[DD-PBE0 on HSE06 geometries] wurtzite AlN, complex formed by a carbon-for-nitrogen substitution and a magnesium-for-aluminum substitution, charge -1, spin 1/2, about C3v symmetry, nucleus: Al with 3 N at 1.89 to 1.92 Å and 1 C at 1.91 Å, 1.91 Å from the atom with the most spin, mean of 3 alike: quadrupole coupling eQVzz/h of ²⁷Al = -7.16 MHz, net spin on the atom (in its Voronoi cell) = 0.010 electrons
[DD-PBE0 on HSE06 geometries] alpha-Al2O3 [R-3c], C on O's site next to F on O's site, charge +1, spin 1, about C1 symmetry, nucleus: Al with 5 O at 1.82 to 2.09 Å and 1 C at 2.10 Å, 2.1 Å from the atom with the most spin (remark: the ground state is unsure; the sign means little, as η is near 1): quadrupole coupling eQVzz/h of ²⁷Al = -4.83 MHz